CsVS₂ (space group C2/c)
functional: r²SCAN+rVV10
rms vibrational amplitude of S in the a direction at 298 K: 0.139 Å
rms displacement of S along the b axis at 298 K: 0.148 Å
rms displacement of S along c at 298 K: 0.112 Å

ZnBe₂Te₃ (space group Cc)
functional: DFT (r2SCAN)
refractive index for light polarized at θ = 37° from z and φ = 180° from x: 2.676
n (E ∥ b): 2.689
refractive index for light polarized at θ = 53° from z and φ = 0° from x: 2.695

SnB₂S₄ (space group Cccm)
functional: r²SCAN + spin-orbit coupling
intrinsic electrical conductivity divided by the relaxation time at 900 K: 0.00014 ×10¹⁸ per Ω m s

CaSn2Se3 (space group Immm), holes
functional: r²SCAN + spin-orbit coupling
remark: The undoped crystal's own electrons and holes change the coefficient by 10 μV/K or more up to 10¹⁹ per cm³ at 900 K, and the second set's often at heavier doping and lower temperature too. Those values hang on the gap, and on giving electrons and holes the same relaxation time. r2SCAN usually makes a gap too narrow. HSE06 gives these bands a gap of 0.72 eV
maximum PF/τ at room temperature: 20 ×10¹⁰ W/(m K² s)
maximum PF/τ at 600 K: 45 ×10¹⁰ W/(m K² s)
maximum PF/τ at 900 K: 69 ×10¹⁰ W/(m K² s)

KErW2O8 (space group C2/c)
functional: DFT (r2SCAN)
F_vib(50 K): 68 meV per atom
F_vib(100 K): 66 meV per atom
F_vib(200 K): 56 meV per atom
F_vib(298 K): 37 meV per atom
F_vib(600 K): -54 meV per atom
F_vib(1000 K): -229 meV per atom

PtTe2F (space group C2/m), at 600 K
functional: r²SCAN+rVV10
median MFP of heat-carrying phonons: 12 nm
thermal-conductivity-weighted median phonon group velocity: 2.0 km/s
κ-weighted median phonon relaxation time: 5.5 ps

ordered In₀.₇₅Al₀.₂₅Sb (space group I4̄2m)
functional: DFT (r2SCAN)
valence band edge slope dE_v/dT at room temperature with fixed lattice parameters: 0.14 meV/K
VBM ZPR (fixed lattice): 14 meV
fixed-lattice ΔE_VBM(300 K): 47 meV

Bi₂Se₂S (space group R3m)
functional: r²SCAN+rVV10 and r²SCAN
Raman shift Δν̃ of the most intense peak: 242 1/cm
integrated intensity of the strongest Raman line as a percentage of the total: 26
scattering efficiency of the strongest Raman line: 23000 ×10⁻⁹ per cm per sr
Raman efficiency summed over all modes: 89000 ×10⁻⁹ per cm per sr
average electronic dielectric constant: 14.22